When rock-salt KCl in No. 225 (pressurized to 8 GPa) is calculated with PBEsol, the theoretical E_g is 6.0 eV. As measured, KCl (Fm-3m) at ambient pressure has a band gap of 8.4 eV (direct).

When β-cristobalite SiO2 in No. 122 (-4.5% (110) biaxial strain) is calculated with PBEsol, the incompressibility is 29 GPa. Experimentally, unstrained SiO2 (amorphous) has a bulk modulus of 36 GPa (adiabatic).

When YBi2O4Cl in No. 123 is calculated with PBE, the ΔE_f is -2.1 eV per atom.

When cubic AlAs ([111] axis strained uniaxially by +0.75%) is calculated with PBEsol on HSE06 bands + SOC, the isotropic average of the electron mobility at T = 300 K is 443.1 cm2/V·s, the electron mobility along the stress direction at 300 K is 473.4 cm2/V·s, the average electron mobility perpendicular to the stress at 300 K is 428.0 cm2/V·s, the isotropically averaged hole mobility (T = 300 K) is 223.4 cm2/V·s, the 300 K mobility of holes in the loading direction is 107.4 cm2/V·s and the 300 K mobility of holes averaged over directions perpendicular to the stress is 281.4 cm2/V·s. Experiment gives AlAs (F-43m) an electron mobility of 280 cm²/(V s) (300 K, weak doping limit). Experiment gives unstrained AlAs (zincblende, F-43m) a hole mobility of 0.02 m²/(V s), or 200 cm²/(V s) (298 K).